compound  symmetry  case  method  result
Sn2PtS3Se3  P3m1  -1.2% [0001] uniaxial strain  PET-OMat-S+D3(BJ) (machine-learned potential)  strain energy 0.260 meV/atom; longitudinal stress in uniaxial tension (+) or compression (−) -0.316 GPa
Be3Zn3S5Se  P3m1  +1% biaxial strain parallel to (0001)  r2SCAN+D3(BJ)  mean clamped-ion dielectric constant 5.298; long-wavelength index of refraction (isotropic average) 2.302; double refraction (ne − no) 0.017